Calculated properties

Within rev-vdW-DF2, calcium mercury bromide (Ca2HgBr6) [#58] is found to have a ρ_calc of 4.44 g/cm³.

Within r2SCAN+rVV10, rhodium titanium telluride (Rh2TiTe4) [#12] is found to have a cell volume per atom of 23.3 Å³/atom.